Calculated properties

[DFT-PBEsol] tetragonal silver gallium disulfide: energy relative to the Pmn21 structure = -95.68 meV/atom
[DFT-PBE] kesterite copper zinc tin sulphide: energy relative to the Pmn21 structure = -9.23 meV/atom
[WC] CdMnTe2 in No. 123 (remark: not the ground state; doubtful: it includes the strain energy of another functional's geometry): energy relative to the Pmn21 structure = 53.95 meV/atom
[PET-OMat-S (machine-learned potential)] GaAlN2 in P3m1: energy relative to the Pmn21 structure = 2.67 meV/atom